Calculated properties

Q: What does r2SCAN with a full core hole give for an O atom (of a hydroxyl; neighbours Ga at 1.88 Å (which has 4 O), Zn at 1.98 Å (4 O); H at 1.037 Å; 1.04 Å from the defect) at interstitial H (charge +1; as a hydroxyl; nearest metals Ga at 2.3 Å, Zn at 2.4 Å, Ga at 2.4 Å, Ga at 2.6 Å and Zn at 2.7 Å) in amorphous gallium zinc oxide with an atomic Ga:Zn ratio of 1:2 (remark: such values missed their lab check; a learned potential made the glass)?
A: The chemical shift of the O K absorption edge onset vs. the same atom with the defect absent is 1.65 eV and the shift of the intensity-weighted mean energy of the O K-edge absorption vs. the same atom with the defect absent is 0.90 eV.

Task: estimate the LAK with a full core hole on r2SCAN geometries result for an O atom (of a hydroxyl; neighbours Zn at 1.97 Å (which has 5 O), Zn at 2.05 Å (5 O), Zn at 2.09 Å (5 O); H at 0.969 Å; 0.97 Å from the defect) at interstitial H (charge +1; as a hydroxyl; nearest metals Zn at 2.4 Å, Zn at 2.5 Å, Zn at 2.5 Å, Zn at 2.6 Å and Zn at 2.6 Å) in amorphous indium zinc oxide with an atomic In:Zn ratio of 1:5 (remark: such values missed their lab check; a learned potential made the glass; includes a lasting rearrangement of the glass).
Answer: chemical shift of the O K absorption edge onset vs. the same atom with the defect absent 1.23 eV and shift of the intensity-weighted mean energy of the O K-edge absorption vs. the same atom with the defect absent 1.27 eV

Task: estimate the r2SCAN with a full core hole result for an O atom (of a hydroxyl; neighbours Zn at 1.90 Å (which has 4 O), Zn at 2.03 Å (4 O), In at 2.35 Å (5 O); H at 1.002 Å; 1.0 Å from the defect) at interstitial H (charge +1; as a hydroxyl; nearest metals Zn at 2.5 Å, Zn at 2.5 Å, In at 2.7 Å, In at 3.0 Å and In at 3.0 Å) in amorphous indium zinc oxide with an atomic In:Zn ratio of 1:1 (remark: such values missed their lab check; a learned potential made the glass).
Answer: chemical shift of the O K absorption edge onset vs. the same atom with the defect absent 2.27 eV and shift of the intensity-weighted mean energy of the O K-edge absorption vs. the same atom with the defect absent 1.04 eV

Q: What does r2SCAN with a full core hole give for an O atom (of a hydroxyl; neighbours Zn at 1.99 Å (which has 4 O), In at 2.16 Å (6 O), Ga at 2.30 Å (5 O); H at 0.973 Å; 0.97 Å from the defect) at interstitial H (charge +1; as a hydroxyl; nearest metals Zn at 2.5 Å, In at 2.7 Å, Ga at 2.8 Å, Ga at 3.0 Å and In at 3.1 Å) in In-Ga-Zn oxide (amorphous, 3:1:2 metal atomic ratio) (remark: such values missed their lab check; a learned potential made the glass; the structure isn't a minimum in HSE06)?
A: The chemical shift of the O K absorption edge onset vs. the same atom with the defect absent is 2.31 eV and the shift of the intensity-weighted mean energy of the O K-edge absorption vs. the same atom with the defect absent is 0.66 eV.

Task: estimate the r2SCAN with half a core hole result for an O atom (of a hydroxyl; neighbours Ga at 1.84 Å (which has 5 O), Zn at 1.93 Å (4 O); H at 0.993 Å; 0.99 Å from the defect) at interstitial H (charge +1; as a hydroxyl; nearest metals Zn at 2.5 Å, Ga at 2.5 Å, Ga at 2.6 Å, Zn at 2.6 Å and Ga at 2.7 Å) in amorphous In-Ga-Zn oxide (In:Ga:Zn = 1:4:1) (remark: such values missed their lab check; a learned potential made the glass).
Answer: chemical shift of the O K absorption edge onset vs. the same atom with the defect absent 1.87 eV and shift of the intensity-weighted mean energy of the O K-edge absorption vs. the same atom with the defect absent 1.86 eV

Q: What does r2SCAN with half a core hole give for an O atom (of a hydroxyl; neighbours Ga at 1.89 Å (which has 5 O), Ga at 2.05 Å (5 O); H at 1.001 Å; 1.0 Å from the defect) at interstitial H (charge +1; as a hydroxyl; nearest metals Ga at 2.4 Å, Ga at 2.4 Å, Zn at 2.6 Å, Zn at 2.7 Å and In at 2.8 Å) in amorphous In-Ga-Zn oxide (In:Ga:Zn = 1:2:1) (remark: such values missed their lab check; a learned potential made the glass)?
A: The chemical shift of the O K absorption edge onset vs. the same atom with the defect absent is 1.89 eV and the shift of the intensity-weighted mean energy of the O K-edge absorption vs. the same atom with the defect absent is 1.51 eV.

Task: estimate the r2SCAN with a full core hole result for an O atom (neighbours Zn at 1.94 Å (which has 4 O), Zn at 1.96 Å (4 O), Zn at 2.01 Å (4 O), Zn at 2.01 Å (3 O); 2.4 Å from the defect) at an O vacancy (charge 0; the missing O was bonded to 2 In and 1 Zn; nearest metals Zn at 1.2 Å, In at 1.9 Å, In at 2.1 Å, Zn at 3.2 Å and Zn at 3.4 Å) in amorphous indium zinc oxide with an atomic In:Zn ratio of 1:3 (remark: such values missed their lab check; a learned potential made the glass).
Answer: chemical shift of the O K absorption edge onset vs. the same atom with the defect absent -0.04 eV and shift of the intensity-weighted mean energy of the O K-edge absorption vs. the same atom with the defect absent -0.10 eV

Q: What does r2SCAN with a full core hole give for an O atom (of a hydroxyl; neighbours Ga at 1.94 Å (which has 5 O), In at 2.29 Å (6 O), In at 2.62 Å (6 O); H at 0.972 Å; 0.97 Å from the defect) at interstitial H (charge +1; as a hydroxyl; nearest metals Ga at 2.5 Å, In at 2.7 Å, Ga at 2.9 Å, In at 3.1 Å and Zn at 3.1 Å) in InGaZnO4 (amorphous, quench rate = 3 K/ps) (remark: such values missed their lab check; a learned potential made the glass)?
A: The chemical shift of the O K absorption edge onset vs. the same atom with the defect absent is 1.87 eV and the shift of the intensity-weighted mean energy of the O K-edge absorption vs. the same atom with the defect absent is 0.76 eV.

Q: What does LAK with a full core hole on r2SCAN geometries give for an O atom (of a hydroxyl; neighbours Zn at 2.08 Å (which has 4 O), In at 2.15 Å (6 O), In at 2.32 Å (6 O); H at 0.999 Å; 1.0 Å from the defect) at interstitial H (charge +1; as a hydroxyl; nearest metals In at 2.5 Å, Zn at 2.5 Å, Zn at 2.8 Å, In at 2.9 Å and In at 3.0 Å) in In-Ga-Zn oxide (amorphous, 3:2:1 metal atomic ratio) (remark: such values missed their lab check; a learned potential made the glass)?
A: The chemical shift of the O K absorption edge onset vs. the same atom with the defect absent is 1.78 eV and the shift of the intensity-weighted mean energy of the O K-edge absorption vs. the same atom with the defect absent is 1.05 eV.

Task: estimate the r2SCAN with half a core hole result for an O atom (neighbours Ga at 1.93 Å (which has 4 O), Ga at 1.95 Å (5 O), Ga at 1.95 Å (3 O), Zn at 2.37 Å (6 O); 2.67 Å from the defect) at an O vacancy (charge 0; the missing O was bonded to 3 Ga; nearest metals Ga at 1.5 Å, Ga at 1.6 Å, Ga at 2.8 Å, Ga at 3.1 Å and Ga at 3.7 Å) in amorphous gallium zinc oxide with an atomic Ga:Zn ratio of 5:1 (remark: such values missed their lab check; a learned potential made the glass).
Answer: chemical shift of the O K absorption edge onset vs. the same atom with the defect absent 0.06 eV and shift of the intensity-weighted mean energy of the O K-edge absorption vs. the same atom with the defect absent -0.14 eV

Q: What does r2SCAN with a full core hole give for an O atom (neighbours Ga at 1.93 Å (which has 4 O), Ga at 1.94 Å (4 O), Ga at 1.97 Å (4 O), Zn at 2.20 Å (4 O); 1.89 Å from the defect) at an O vacancy (charge +2; the missing O was bonded to 2 Ga and 1 Zn; nearest metals Ga at 1.7 Å, Ga at 2.0 Å, Zn at 2.3 Å, Ga at 2.6 Å and Ga at 2.7 Å) in amorphous gallium zinc oxide with an atomic Ga:Zn ratio of 1:1 (remark: such values missed their lab check; a learned potential made the glass)?
A: The chemical shift of the O K absorption edge onset vs. the same atom with the defect absent is 0.17 eV and the shift of the intensity-weighted mean energy of the O K-edge absorption vs. the same atom with the defect absent is -0.45 eV.

Q: What does r2SCAN with half a core hole give for an O atom (neighbours Zn at 1.93 Å (which has 5 O), Ga at 1.94 Å (3 O), Zn at 2.10 Å (4 O), Zn at 2.10 Å (4 O); 3.27 Å from the defect) at an O vacancy (charge 0; the missing O was bonded to 2 Ga and 2 Zn; nearest metals Zn at 1.5 Å, Ga at 1.5 Å, Zn at 2.3 Å, Ga at 2.3 Å and Ga at 3.5 Å) in amorphous In-Ga-Zn oxide (In:Ga:Zn = 1:3:2) (remark: such values missed their lab check; a learned potential made the glass)?
A: The chemical shift of the O K absorption edge onset vs. the same atom with the defect absent is -0.48 eV and the shift of the intensity-weighted mean energy of the O K-edge absorption vs. the same atom with the defect absent is 0.00 eV.

Q: What does r2SCAN with half a core hole give for an O atom (of a hydroxyl; neighbours In at 2.14 Å (which has 5 O), In at 2.28 Å (5 O), In at 2.34 Å (6 O); H at 1.027 Å; 1.03 Å from the defect) at interstitial H (charge +1; as a hydroxyl; nearest metals In at 2.6 Å, In at 2.7 Å, In at 2.7 Å, In at 2.9 Å and In at 2.9 Å) in non-crystalline In2O3 (remark: such values missed their lab check; a learned potential made the glass)?
A: The chemical shift of the O K absorption edge onset vs. the same atom with the defect absent is 1.73 eV and the shift of the intensity-weighted mean energy of the O K-edge absorption vs. the same atom with the defect absent is 1.37 eV.